Computed values

According to PBEsol on HSE06 geometries, Ga-site Ge paired with Ga-site Ca in wurtzite gallium nitride (P6_3mc) (charge +1, spin 1/2, about C1 symmetry, nucleus: Ga with 4 N at 1.92 to 1.98 Å, 1.98 Å from the atom with the most spin) has a ⁶⁹Ga quadrupole coupling constant of 17.5 MHz and a net spin within the atom's Voronoi cell of 0.000 electrons.